Calculated properties

* monoclinic PbGaF5 in C2/c, no. 15: SOGGA onset of strong absorption (10 per μm) 5.144 eV, reflectance at 589 nm 6.580 %, refractive index at 589 nm 1.690, extinction coefficient at 589 nm 0.000, refractive index at 193 nm 2.038, extinction coefficient at 193 nm 0.460
* orthorhombic Sc3In2N5 in Immm, no. 71, (100)-plane biaxial strain: +3%, cell clamped out of plane: r2SCAN meta-GGA energy relative to the unstrained cell 30.71 meV/atom, mean in-plane stress, positive in tension 12.89 GPa
* rhombohedral Mn5Ga2C3 in R-3m, no. 166: r2SCAN meta-GGA calculated band gap 0.00 eV
* tetragonal YCo2P2 in P4/nmm, no. 129, at the lattice parameters of YRh2P2: r2SCAN meta-GGA mean distance to the nearest neighbour 2.485 Å, mean distance from the Co site to its first shell of neighbours 2.355 Å
* rhombohedral HfNb3Mo3Al in R3, no. 146: r2SCAN meta-GGA density 9.358 g/cm³, mean distance to the nearest neighbour 2.638 Å, lattice constant a 7.291 Å, lattice constant c 8.926 Å, mean distance from the Hf site to its 12 nearest neighbours 2.885 Å
* YAu2GaAl in P4/nmm, -1.6% biaxial strain in the (001) plane: PET-MAD-S 1.6 (machine-learned potential) energy relative to the unstrained cell 3.424 meV/atom, mean in-plane stress, positive in tension -1.778 GPa
* hexagonal Ti6CuGa2 in P-62m, no. 189: GGA-PBEsol energy of formation -0.28 eV per atom
* orthorhombic Au4AgGa in Cmmm, no. 65: r2SCAN meta-GGA elastic Debye temperature 143.0 K
* monoclinic MnCo2Pt8 in C2/m, no. 12: GGA-PBEsol net moment 0.84 μB per atom
* tetragonal potassium pentafluoromanganate(III) in P4/mmm, no. 123: PBEsol+SOC (remark: not the ground state) largest spin moment on one atom 3.642 μB, largest orbital moment on one atom, in size 0.028 μB
* orthorhombic C2Br3N in Cmc21, no. 36, at a pressure of 3 GPa: GW (G₀W₀@HSE06) calculated smallest direct gap 5.579 eV
* orthorhombic TiPdSi in Pnma, no. 62: r2SCAN meta-GGA volume 14.7 Å³ per atom
* Cr5Co in Cmmm: GGA-PBEsol (remark: doubtful) net moment 0.44 μB per atom
* tetragonal PbGeAs2 in I-42d, no. 122, at a pressure of 2 GPa: r2SCAN meta-GGA lattice constant a 6.994 Å, lattice constant c 8.248 Å, density 7.073 g/cm³, mean distance to the nearest neighbour 2.556 Å, shortest distance from Ge to its first shell of neighbours 2.410 Å, longest distance from Ge to its first shell of neighbours 2.410 Å
* monoclinic C20H18 in C2, no. 5, ε_biax = +2.4% in the (001) plane: r2SCAN+rVV10 hole mass (harmonic mean over directions) 3.019 m_e, energy relative to the unstrained cell 0.197 meV/atom, mean in-plane stress, positive in tension 0.168 GPa
* tetragonal Ge2Sn3ZnO6 in P4mm, no. 99, at a pressure of 1 GPa: r2SCAN+rVV10 hole mass (harmonic mean over directions) 1.419 m_e